First-principles data

1. amorphous Ga2O3, O atom (bonded to 3 Ga; 2.89 Å from the defect) at an O vacancy (charge +2; the missing O was bonded to 3 Ga; nearest metals Ga at 1.9 Å, Ga at 2.4 Å, Ga at 2.7 Å, Ga at 3.0 Å and Ga at 3.2 Å): HSE06 on r²SCAN geometries (remark: such values missed their lab check; a learned potential made the glass) quadrupole coupling C_Q of ¹⁷O 6.33 MHz
2. interstitial H near the SiO$_2$/Si$_{0.75}$Ge$_{0.25}$(110) interface, with the Si$_{0.75}$Ge$_{0.25}$ strained to Si, 0.4 Å from interface 1 in a-SiO$_2$, bonded to 1 Si for q = +1 and to 1 Si for q = -1: HISS (remark: one site in one model; one charge is only metastable; the same calculation in HSE06 missed its lab check) transition level above valence band of Si0.75Ge0.25 (+1/0) 1.30 eV
3. clean Mo(110) surface, band of the C-C stretch of CH2 bonded to C and Ru (mixed with the C-C stretch of CH3 bonded to C; one mode per cell) at the reacting site after the step Ru(dmbd)(CO)3 → Ru(dmbd)(CO)2* + CO* (dmbd = 2,3-dimethylbutadiene), 1.1 nm² per periodic cell: rev-vdW-DF2 (remark: the product may have lower forms) mean length of the stretching bonds 1.435 Å
4. one oxygen atom introduced into the amorphous W$_2$N structure, average over simulation cells, without tunneling correction: RPBE + harmonic transition-state theory on rescaled r²SCAN geometries and vibrations (remark: not checked against measurements; a site's energy may be too low, if the glass itself settled; a cell of the glass isn't fully settled; the settled glass's own saddles weren't calculated, which makes the barrier unsure; a most stable site has a host atom moved to another place, and a lower one may have been missed; the glass itself settled at a site, which makes this unsure; one hop may have a higher saddle; for H in metallic glasses such barriers are mostly above the measured ones; a learned potential made the glass; may be off by several orders of magnitude) log10 of the diffusivity in m²/s (25 °C) -53.9, log10 of the diffusivity in m²/s (100 °C) -44.5, log10 of the diffusivity in m²/s (400 °C) -27.6
5. Ge(100)-(2×1), with one OH and one H on each dimer, and every OH on the same side of the row, N atom (in C11H24HfN3; bonded to H, 2 C and Hf; donating an H bond to O) of reacted HfCp(NMe2)3 (turned into C11H24HfN3 (with H from the slab, on O)), coverage 0.78 per nm²: r²SCAN ΔSCF on r²SCAN+rVV10 geometries (remark: its lab check passed, but had no case like this; other products may be lower) core-level N 1s binding energy (from the vacuum level of the adsorbate-free surface, calibrated to one measured line) 404.26 eV
6. hexagonal niobium disilicide (P6$_2$22), Mg diffusion via vacancies, substitutional on the Si site, paired with V_Si: PBEsol on r²SCAN geometries (remark: the same calculation in r2SCAN missed its lab check) activation energy of diffusion at a fixed vacancy concentration 0.79 eV
7. cadmium(II) telluride, Te vacancy complexed with a Na-on-Cd substitution, charge +1, atom: Na with 3 Te at 2.95 Å, part of the defect: HSE06 ΔSCF on r²SCAN geometries (remark: such values missed their lab check, which had only other elements) core-level Na 1s binding-energy shift (relative to Na on Cd's site at charge -1) 1.54 eV
8. reaction Si$_2$H$_6$* + Br* → SiH$_3$SiH$_2$* + HBr* on Si-terminated TaSi$_2$(10-12) precovered with 7.9 Br per nm², slab cell with a surface area of 1.53 nm²: RPBE//rev-vdW-DF2 (remark: the layer has a lower arrangement that the search missed; the barrier may be too high, as the path starts above the reactants' lowest state; the surface itself rearranges; the layer rearranges into a higher form than its reference, and a lower one may exist; may include a further rebuilding of the surface; the clean surface was searched harder than the layer; it binds differently on the clean surface) energy of the transition state less that on the clean surface, both relative to the gas 3.52 eV
9. amorphous hydrogenated silicon carbide (a-SiC:H) containing 42 at.% hydrogen (Si$_{40}$C$_{44}$H$_{60}$ model), reaction Si-C + HCl → Si-Cl + H-C of one molecule with one Si-C bond, single typical site, bond length 1.88 Å, first shell of target Si: 4 C, of leaving C: 2 H and 2 Si, angles to the bond at C: 107°, 108°, 111°: r²SCAN+rVV10 (remark: barely checked against measurements; the glass is a bond-switching model; probably about 0.2 eV too low, to judge by coupled cluster on molecules) transition-state energy (relative to the free gas and the empty glass) 2.04 eV, activation barrier (from the molecule's lowest state beside the bond) 2.38 eV
10. o-hafnium(IV) oxide (Pca2$_1$), Ta-on-Hf substitution, charge 0, spin 1/2, about C1 symmetry, nucleus: Ta with 7 O at 2.02 to 2.25 Å, part of the defect and with the most spin: PBEsol on HSE06 geometries (remark: the electron may be partly the host's own) net spin on the atom (in its Voronoi cell) 0.598 electrons
11. C (Fd-3m), B on C's site next to Mg on C's site, charge +1, spin 1, about C3v symmetry, nucleus: C with 4 C at 1.53 to 1.54 Å, 2.35 Å from the atom with the most spin, mean of 6 alike: r²SCAN on HSE06 geometries (remark: in a test radical the isotropic part was over 25% off the all-electron value) isotropic ¹³C hyperfine coupling a 12.5 MHz, axial ¹³C hyperfine coupling b (A∥ = a + 2b) 2.64 MHz
12. amorphous mixed oxide of indium, gallium and zinc in the atomic proportions 3:1:2, O atom (bonded to 3 In and 1 Zn; 3.87 Å from the defect) at an O vacancy holding one H (charge +1; as H on metal; the missing O was bonded to 1 In and 2 Zn; nearest metals Zn at 1.9 Å, Zn at 2.0 Å, In at 2.1 Å, In at 3.3 Å and Ga at 3.4 Å): r²SCAN (remark: such values missed their lab check; a learned potential made the glass) quadrupole coupling C_Q of ¹⁷O -2.81 MHz, field-gradient asymmetry η 0.59
13. diffusion of the interstitial B in bulk tetragonal MoSi2: GGA-PBEsol (remark: the same calculation in r2SCAN missed its lab check) migration barrier 1.95 eV
14. the reaction TiF4* + Si* → TiF3* + SiF* on Si/Ti-terminated Ti5Si3(0001): optB88-vdW//rev-vdW-DF2 (remark: this method puts whole depositions too far uphill; the program warned about an electronic state) reaction energy (each species adsorbed separately) 0.09 eV
15. gas-phase reaction Ta(CH$_3$)$_3$Cl$_2$ + CH$_3$OH → Ta(CH$_3$O)(CH$_3$)$_3$Cl + HCl: PW6B95-D3(BJ)//ωB97X-D3(BJ) (remark: the same calculation in ωB97M-V missed its lab check on transition metals' reaction enthalpies) reaction enthalpy at 298 K -14.0 kJ/mol
16. the reaction Co(CH3N(CH2)CH2CH2N(CH3)CH3)* → Co* + CH3N(CH2)CH2CH2N(CH3)CH3* on Co/Si-terminated CoSi2(110): harmonic transition-state theory on rev-vdW-DF2 (remark: this method missed its lab check on barriers; an earlier saddle may be higher) log10 of the forward rate constant in s⁻¹ (200 °C) 7.8, log10 of the forward rate constant in s⁻¹ (300 °C) 8.7, log10 of the forward rate constant in s⁻¹ (400 °C) 9.3, log10 of the backward rate constant in s⁻¹ (300 °C, per site at unit coverages) 4.1
17. adsorbed SiH$_2$I on iPr-amd-precovered (1.3 nm⁻²) Co/Si-terminated CoSi(100), 1.56 nm² cell, iPr-amd: N,N'-diisopropylacetamidinate: r²SCAN+rVV10//rev-vdW-DF2 (remark: the same calculation in rev-vdW-DF2 missed its lab check on clean surfaces; the slab's lower magnetic state isn't used) formation energy (against SiH4(g), HI(g) and H2(g)) -3.15 eV
18. magnesium monoxide, Mg vacancy complexed with an Al-on-Mg substitution, charge +1, spin 1, about C2v symmetry, nucleus: O with 6 Mg at 2.08 to 2.14 Å, 2.95 Å from the atom with the most spin, mean of 4 alike: HSE principal ¹⁷O hyperfine value (smallest in size) 1.36 MHz, principal ¹⁷O hyperfine value (middle in size) 1.37 MHz, principal ¹⁷O hyperfine value (largest in size) -5.73 MHz, core-polarization part of the isotropic ¹⁷O hyperfine coupling 1.88 MHz
19. lanthanum-doped, cation-deficient ZnO, hexagonal BN-like polymorph with planarity enforced, 8.33% dopant and 4.17% compensating vacancies on cation sites, unstressed, disorder represented by a single Zn$_{42}$La$_4$O$_{48}$ quasirandom cell: GGA-PBEsol (remark: not checked against measurements) lattice constant a 3.443 Å, lattice constant c 4.610 Å
20. ZrO$_2$ (polar orthorhombic Pca2₁) doped with Be on 3.12% of the cation sublattice and charge-balanced by vacancies on 1.56% of O sites, in-plane lattice fixed to the polar phase's (111) plane at -2% biaxial strain, most stable orientation of this phase, one Zr$_{31}$BeO$_{63}$ special quasirandom structure: r²SCAN+rVV10 (remark: not checked against measurements) energy relative to the polar Pca21 film 0.0 meV per formula unit
21. amorphous InGaO_x (In/Ga = 1/2), O atom (bonded to 1 In and 2 Ga; to 1 In and 3 Ga without the defect; 2.88 Å from the defect) at interstitial H (charge -1; as a hydroxyl; nearest metals Ga at 2.3 Å, In at 2.5 Å, In at 2.5 Å, In at 2.8 Å and Ga at 3.1 Å): LAK on r²SCAN geometries (remark: such values missed their lab check; a learned potential made the glass; metals trap two of the electrons, and in HSE06 such forms are almost never as stable as charge +1; includes a lasting rearrangement of the glass) quadrupole coupling C_Q of ¹⁷O 4.32 MHz
22. Hf$_{0.25}$Zr$_{0.75}$O$_2$:Al (6.25 cat%) in the monoclinic P21/c phase with compensating V_O on 1.56% of sites, unstressed, disorder represented by a single Zr$_{23}$Hf$_7$Al$_2$O$_{63}$ quasirandom cell: r²SCAN+rVV10 (remark: not checked against measurements) theoretical band gap (counting any defect levels) 4.2 eV
23. hexagonal tungsten monocarbide (P-6m2), random distribution of Ti on the W sublattice, 24% of W sites, equivalent to 11.8 per 100 total lattice sites, no thermal vibrations, isotropic average: LDA + Kubo-Greenwood on PBEsol geometries residual resistivity 96.5 μΩ cm, residual resistivity per defect concentration 8.2 μΩ cm per % of sites
24. α-cristobalite SiO$_2$(101) slab carrying 4.9 OCH$_3$ per nm² of surface, C atom (in C2H5S; bonded to 3 H and C) of reacted EtSH (split into C3H8S (with CH3 from the slab, with no bond to the surface) and H (on O)), adsorbate coverage of 0.61 per nm²: r²SCAN ΔSCF on r²SCAN+rVV10 geometries (remark: its lab check passed, but had no case like this; other products may be lower) core-level C 1s binding energy (from the vacuum level of the adsorbate-free surface, calibrated to one measured line) 289.89 eV
25. reaction Ni(iPr-amd)2(g) + Al(C2H5)3(g) → NiAl(s) + 2 CH3CH(CH3)NC(CH3)NC(CH3)CH3(g) + 3 C2H4(g) + 5/2 H2(g), iPr-amd: N,N'-diisopropylacetamidinate: r²SCAN+rVV10//rev-vdW-DF2 (remark: this method missed its lab check, putting depositions too far uphill) electronic reaction energy 2.68 eV, reaction free energy with each gas at 1 bar (200 °C) -1.88 eV, reaction free energy with each gas at 1 bar (300 °C) -2.67 eV, reaction free energy with each gas at 1 bar (400 °C) -3.46 eV
26. ScAl7N8 (Cm), Ag on Al's site, an ordered alloy, on the 2a site with 4 N neighbours at a mean 1.91 Å: r²SCAN (remark: the spin is unsure) unpaired electrons (charge +1) 1, unpaired electrons (charge 0) 2, unpaired electrons (charge -1) 1, unpaired electrons (charge -2) 0.0, local moment on the Ag atom (charge +1, in its PAW sphere) 0.16 μB, local moment on the Ag atom (charge 0, in its PAW sphere) 0.41 μB
27. β-Si$_3$N$_4$(10-10) with 4.5 × 10¹⁴ H atoms/cm² adsorbed on the previously clean surface, 1.32 nm² slab cell: r²SCAN+rVV10 (remark: a rebuilt layer, which a real surface needn't reach; from a provisional projection) mean ICOHP of the intact back bonds to N before the modification (surface Si bonded to 1 H of the added atoms) -9.75 eV, mean ICOHP of the intact back bonds to N after the modification (surface Si bonded to 1 H of the added atoms) -7.84 eV
28. monoclinic HfO2(001) between Ti3AlC(001) electrodes, C atom (bonded to 6 Ti at 2.01 to 2.16 Å; 4.1 Å from the defect's centre; 2.0 Å into the electrode from the electrode's outer plane) at F on C's site (2.1 Å into the electrode from the electrode's outer plane) in a stack: PBEsol ΔSCF on r²SCAN geometries (remark: atoms' shifts narrowly missed their lab check; one small model of the interface; includes a wider rearrangement of the stack; the stack's own moments are left out) core-level C 1s binding-energy shift (relative to the same atom without the defect) 0.07 eV, initial-state part of the C 1s shift (relative to the same atom without the defect) 0.06 eV, final-state (screening) part of the C 1s shift (relative to the same atom without the defect) 0.01 eV
29. amorphous Ga-Zn oxide (Ga:Zn = 5:1), O atom (of a hydroxyl; neighbours Ga at 1.89 Å (which has 4 O), Ga at 1.92 Å (4 O); H at 0.972 Å; 0.97 Å from the defect) at interstitial H (charge +1; as a hydroxyl; nearest metals Ga at 2.4 Å, Ga at 2.5 Å, Ga at 2.9 Å, Ga at 3.1 Å and Zn at 3.3 Å), 1 eV broadening, energy scale calibrated to ZnO's measured peak: LAK with a full core hole on r²SCAN geometries (remark: such values missed their lab check; a learned potential made the glass) onset of the O K-edge absorption (where the cross-section reaches 0.25 Mb) 534.61 eV, centroid of the O K-edge absorption (over 528 to 548 eV) 539.64 eV, peak energy of the O K-edge absorption (1st of 3 peaks) 536.4 eV, peak energy of the O K-edge absorption (2nd of 3 peaks) 539.0 eV, peak energy of the O K-edge absorption (3rd of 3 peaks) 546.0 eV
30. cubic elemental rhodium (Fm-3m), under uniaxial tension along [221], all other stress components relaxed: r²SCAN distance between the Rh-Rh neighbours that the load stretches most (at 0% tensile strain) 2.687 Å, distance between the Rh-Rh neighbours that the load stretches most (at 1% tensile strain) 2.711 Å, distance between the Rh-Rh neighbours that the load stretches most (at 2.5% tensile strain) 2.749 Å, distance between the Rh-Rh neighbours that the load stretches most (at 5% tensile strain) 2.814 Å, distance between the Rh-Rh neighbours that the load stretches most (at 7.5% tensile strain) 2.884 Å
31. aqueous [WO2(C3H3O4)2(OH)]⁻, octahedral, singlet, ligand bound by 3 carboxyl O, protonated at carboxyl O ×2; ligand, in any protonation state: malonate: B3LYP-D4/C-PCM with 12 explicit outer waters mean bond length from W to the ligand's carboxyl O 2.163 Å, mean bond length from W to oxo 1.738 Å, mean bond length from W to hydroxide 1.921 Å, number of hydrogen bonds donated to the outer waters 1, number of hydrogen bonds accepted from the outer waters 7
32. non-polar orthorhombic (Pbcn) HfO2 with La on 12.5% of the cation sites and compensating vacancies on 3.12% of the O sites, with the dopants filling adjacent cation planes in turn, normal to the polar phase's c axis, σ = 0, Hf$_{28}$La$_4$O$_{62}$ supercell: GGA-PBEsol (remark: not checked against measurements) shortest edge of the pseudocubic cell 5.019 Å, middle edge of the pseudocubic cell 5.216 Å, longest edge of the pseudocubic cell 5.558 Å